formula; symmetry; system; functional; remark; (+/0) defect level above the top of the valence band [eV]; (+/0) defect level below the bottom of the conduction band [eV]
indium gallium zinc oxide (ZnInGaO₄); No. 160; K at an interstitial site (Kᵢ); DD-RSH-CAM + a hydrogenic model with r²SCAN's band mass; "a lower state may be missing; the host's gap may be too wide; this method missed its lab check"; 4.44; 0.03